Crystal	Space group	System	Theory	Remark	Highest power factor over relaxation time (300 K) [×10¹⁰ W/(m K² s)]	Highest power factor over relaxation time (600 K) [×10¹⁰ W/(m K² s)]	Highest power factor over relaxation time (900 K) [×10¹⁰ W/(m K² s)]
Y2ScAlO6	P2_1/c, No. 14	holes	r²SCAN with spin–orbit coupling	-	12	23	27
La3BiTe3	R-3, No. 148	holes	r²SCAN with spin–orbit coupling	The undoped crystal's own electrons and holes change the coefficient by 10 μV/K or more up to 10¹⁹ per cm³ at 600 K and up to 10²⁰ at 900 K, and the second set's often at heavier doping and lower temperature too. Those values, of which some even have their sign reversed, hang on the gap, and on giving electrons and holes the same relaxation time. r2SCAN usually makes a gap too narrow. HSE06 gives these bands a gap of 0.49 eV	6.4	12	13
Sr3ScIrO6	R-3c, No. 167	electrons	r²SCAN with spin–orbit coupling	-	11	18	21
ZnGaAlSe4	I-4, No. 82	holes	HSE06 with spin–orbit coupling	-	9.3	32	54